Calculated properties

formula; space group; system; method; remark; result
clean Mo(110); -; "C atom (in C4H10Al; bonded to 3 H and C; 3.3 Å above the adsorbate-free surface's top heavy atom) of reacted AlEt3 (split into C4H10Al (on Mo) and C2H5 (on Mo)), coverage 0.89 per nm²"; r2SCAN on r2SCAN+rVV10 geometries; other products may be lower; "ground-state QTAIM charge of C 0.01 e; Bader charge on C in the core-hole state, including the charge of the hole -1.08 e; Bader electrons gained by the adsorbate upon core-hole creation (overestimates the charge transfer) 0.61"
amorphous SiO2 with 4.1 OH per nm²; -; "C atom (in a molecule with no bond to the surface; bonded to O and 2 C) of intact adsorbed acetone, coverage 0.69 per nm²"; r2SCAN on r2SCAN+rVV10 geometries; "one small patch, and a learned potential made the glass; the surface is metastable, as it has a lower form; at best metastable, as a reacted form is lower"; ground-state QTAIM charge of C 0.94 e
ZrO2(-111) (monoclinic, hydroxylated, bridging OH at 4.5 nm⁻²); -; "C atom (in C4H10O3P; bonded to 2 H, C and P) of reacted BuPO3H2 (split into C4H10O3P (on Zr) and H (on O)), coverage 0.75 per nm²"; r2SCAN on r2SCAN+rVV10 geometries; other products may be lower; "ground-state QTAIM charge of C -0.58 e; Bader charge on C in the core-hole state, including the charge of the hole -1.36 e; Bader electrons gained by the adsorbate upon core-hole creation (overestimates the charge transfer) 0.13"
gaseous tris(acetylacetonato)indium (In(acac)3); -; "C atom (bonded to 3 H and C; one of 6 alike), isolated molecule"; r2SCAN on r2SCAN+rVV10 geometries; -; "ground-state QTAIM charge of C -0.03 e; Bader charge on C in the core-hole state, including the charge of the hole -1.12 e"
4H-SiC; -; Si_i center, 4H polytype, charge -2, on the Si site with 4 C at 1.88 to 1.89 Å, atom: C with 4 Si at 1.78 to 1.92 Å, 1.9 Å from the defect; r2SCAN; leaves out electrons in basins with no nucleus; "C Bader charge q (ground state) -2.80 e; change in C Bader charge relative to the perfect crystal -0.07 e"
hydroxylated monoclinic HfO2 (-111) facet with 2.3 terminal OH and 2.3 μ-OH groups per nm²; -; "C atom (bonded to 2 H, C and Al; C-C 1.54 Å, C-Al 2.01 Å) of intact adsorbed AlEt3, coverage 0.76 per nm²"; r2SCAN on r2SCAN+rVV10 geometries; a bond of the surface opens; "ground-state QTAIM charge of C -0.55 e; Bader charge on C in the core-hole state, including the charge of the hole -1.30 e; Bader electrons gained by the adsorbate upon core-hole creation (overestimates the charge transfer) 0.14"
clean W(110); -; C atom (bonded to H and 2 N, and to 2 W of the surface) of intact adsorbed 1,2,4-triazole, coverage 0.88 per nm²; r2SCAN on r2SCAN+rVV10 geometries; -; "ground-state QTAIM charge of C 0.22 e; Bader charge on C in the core-hole state, including the charge of the hole -0.55 e; Bader electrons gained by the adsorbate upon core-hole creation (overestimates the charge transfer) 0.75"
gaseous isobutene; -; C atom (bonded to 3 C), isolated molecule; r2SCAN on r2SCAN+rVV10 geometries; -; "ground-state QTAIM charge of C -0.10 e; Bader charge on C in the core-hole state, including the charge of the hole -1.19 e"
Ir(111), with a quarter layer of O in fcc hollows (2×2); -; C atom (bonded to 2 H, O and C) of intact adsorbed EtOH, coverage 0.98 per nm²; r2SCAN on r2SCAN+rVV10 geometries; -; "ground-state QTAIM charge of C 0.41 e; Bader charge on C in the core-hole state, including the charge of the hole -0.63 e; Bader electrons gained by the adsorbate upon core-hole creation (overestimates the charge transfer) 0.32"
clean Rh(111); -; "C atom (bonded to 3 H and Si; C-Si 1.86 Å; one of 5 alike) of intact adsorbed SiMe3(NHSiMe3), coverage 1.01 per nm²"; r2SCAN on r2SCAN+rVV10 geometries; at best metastable, as a reacted form is lower; "ground-state QTAIM charge of C -0.72 e; Bader charge on C in the core-hole state, including the charge of the hole -1.42 e; Bader electrons gained by the adsorbate upon core-hole creation (overestimates the charge transfer) 0.35; peak-to-peak variation of the initial-state carbon 1s shift among like atoms 0.19 eV"
bare RuAl(110); -; "C atom (in C8H10O2Ru; bonded to 3 C and Ru; one of 2 alike) of reacted tricarbonyl(2,3-dimethylbutadiene)ruthenium (split into C8H10O2Ru (on Al and Ru) and CO (on Ru)), coverage 1.00 per nm²"; r2SCAN on r2SCAN+rVV10 geometries; "other products may be lower; a charge-transfer final state, so the main line may lie higher"; "Bader charge on C in the core-hole state, including the charge of the hole -1.22 e; Bader electrons gained by the adsorbate upon core-hole creation (overestimates the charge transfer) 0.88"
Si-terminated bare CoSi2(111) surface (outermost trilayer Si-Co-Si); -; C atom (bonded to O and 2 C) of intact adsorbed acetylacetone (enol), coverage 0.91 per nm²; r2SCAN on r2SCAN+rVV10 geometries; -; "ground-state QTAIM charge of C 0.63 e; Bader charge on C in the core-hole state, including the charge of the hole -0.51 e; Bader electrons gained by the adsorbate upon core-hole creation (overestimates the charge transfer) 0.94"
alpha-Al2O3; R-3c; C on O's site next to N on O's site, charge +3, atom: C with 1 N at 1.29 Å, 1 O at 1.47 Å and 2 Al at 2.18 to 2.22 Å, part of the defect; r2SCAN; -; C Bader charge q (ground state) 0.58 e
bare (100)-oriented germanium surface with asymmetric dimers in a primitive (2×2) pattern; -; "C atom (in C2H5Zn; bonded to 2 H, C and Zn) of reacted ZnEt2 (split into C2H5Zn (on Ge) and C2H5 (on Ge)), coverage 0.78 per nm²"; r2SCAN on r2SCAN+rVV10 geometries; other products may be lower; "ground-state QTAIM charge of C -0.32 e; Bader charge on C in the core-hole state, including the charge of the hole -1.13 e; Bader electrons gained by the adsorbate upon core-hole creation (overestimates the charge transfer) 0.40"
clean Ru(0001); -; "C atom (bonded to H, 2 C and Ru; one of 4 alike) of intact adsorbed tricarbonyl(1,3-cyclohexadiene)ruthenium, coverage 0.99 per nm²"; r2SCAN on r2SCAN+rVV10 geometries; "at best metastable, as a reacted form is lower; a charge-transfer final state, so the main line may lie higher"; "Bader charge on C in the core-hole state, including the charge of the hole -1.16 e; Bader electrons gained by the adsorbate upon core-hole creation (overestimates the charge transfer) 0.82"
gaseous bis(1-dimethylamino-2-methyl-2-propoxo)nickel (Ni(dmamp)2); -; "C atom (bonded to 2 H, N and C; one of 2 alike), isolated molecule"; r2SCAN on r2SCAN+rVV10 geometries; -; "ground-state QTAIM charge of C 0.34 e; Bader charge on C in the core-hole state, including the charge of the hole -0.76 e"